First-principles data

Q: What does r²SCAN give for EuAgIn (Imm2)?
A: The N(E_F) is 0.72 per eV per atom.

Q: What does r²SCAN give for Ca2LaS3 (Immm)?
A: The color coordinate L* is 34, the CIE a* is 11, the CIELAB b* is -4 and the C* (CIELAB color) is 12.

Task: estimate the r²SCAN result for WO₂(TeO₃) (Cc).
Answer: oxygen 2p occupation number per atom 4.9 and centroid of the occupied O 2p PDOS (E_VBM = 0) -2.83 eV

Q: What does r²SCAN give for CaMgIn6 (P-6m2)?
A: The ε_2 at 3 eV excluding the intraband (Drude) term is 5.5 and the ε_2 at 5 eV excluding the intraband (Drude) term is 2.3.